Calculated properties

HSE06 hybrid DFT gives Ge<sub>3</sub>Si<sub>2</sub>C<sub>3</sub> (space group Fmm2, no. 42) a unit cell dimension a of 6.690 Å, a lattice parameter b of 6.768 Å and a length of lattice vector c of 9.400 Å.
HSE06 hybrid DFT predicts that the (1 0 0) surface of YRh<sub>2</sub>Zn<sub>2</sub> (space group P4/mbm, no. 127) (14.4 Å slab) (remark: doubtful: it includes the strain energy of another functional's geometry) has an E<sub>surf</sub> of 1.74 J/m².
r2SCAN meta-GGA predicts that Ir substituting for Cu in stannite Cu2ZnGeS4 (space group I-42m) (1 in 8) (remark: doubtful: the moment doesn't fit the electron count, so bands are partly filled on this k-mesh) has a calculated energy of the lowest unoccupied state relative to the highest occupied state of 0.000 eV.
DFT (PBEsol) gives S<sub>N</sub> in YTiNO<sub>2</sub> (space group I2<sub>1</sub>2<sub>1</sub>2<sub>1</sub>, no. 24) (on 1 of 8 sublattice sites) an energy of substitution of 1.62 eV.
PET-OMat-S (machine-learned potential) predicts that In<sub>4</sub>AlN<sub>2</sub>As<sub>3</sub> (space group R3m, no. 160) has a bulk elastic modulus of 66 GPa.
BEEF-vdW predicts that Zn<sub>Al</sub> in Ni<sub>2</sub>Cu<sub>3</sub>Al<sub>3</sub> (space group P-62m, no. 189) (on 1 of 9 sublattice sites) has an energy of substitution of 0.73 eV.
r2SCAN+D3(BJ) gives Ca<sub>Ta</sub> (site 1 of 2) in 4Hb-TaS<sub>2</sub> (on 1 of 12 sublattice sites) an energy of substitution of 0.11 eV.
SevenNet-0 (machine-learned potential) predicts that TiPt<sub>5</sub>Au<sub>3</sub> (space group Imm2, no. 44) has a bulk elastic modulus of 207 GPa.
DFT (PBEsol) gives Sc<sub>2</sub>In<sub>2</sub>Ga<sub>3</sub>N<sub>7</sub> (space group Cm, no. 8) a cell volume per atom of 10.9 Å³ per atom.
PET-OMat-S (machine-learned potential) predicts that the (10-10) surface of Ag<sub>2</sub>PbMnCl<sub>6</sub> (space group R-3, no. 148) (7.7 Å slab) has an E<sub>surf</sub> of 0.05 J/m².
r2SCAN meta-GGA gives v<sub>Se</sub><sup>0</sup> in a sheet of Sn<sub>3</sub>S<sub>4</sub>Se<sub>2</sub> (36-site supercell) (remark: doubtful) a net spin magnetisation per cell of 0.500 μ_B and a highest spin moment of any atom of 0.047 μ_B.
DFT (PBEsol) predicts that the (1 0 0) surface of WRh (space group Pmma, no. 51) (6.6 Å slab) has an E<sub>surf</sub> of 2.93 J/m².